First-principles data

Crystal & Case & Theory & Remark & Quadrupole coupling eQVzz/h of ⁹¹Zr [MHz] & Field-gradient asymmetry η \\
\hline
m-zirconium(IV) oxide & chlorine–yttrium complex (Cl_O–Y_Zr), charge -1, spin 1/2, on the O site with 3 Zr at a mean 2.09 Å, about C1 symmetry, nucleus: Zr with 7 O at 2.06 to 2.29 Å, 5.56 Å from the atom with the most spin & HSE & not checked against measurements & -25.8 & 0.38 \\